At the r²SCAN level, a (112)-oriented SnCdGeAsP surface [P1] shows a surface energy of 0.67 J/m2. At the r2SCAN+rVV10 level, a (10-11)-oriented Be$_2$MgN$_2$ surface [P-3m1] shows a surface energy of 1.43 J/m2. According to r²SCAN, the (101) surface of ZnIn2SnP4 [I-42m] has a surface energy of 0.84 J/m2. At the r²SCAN level, a (111)-oriented TiMgN$_2$ surface [P2/c] shows a surface energy of 1.22 J/m2.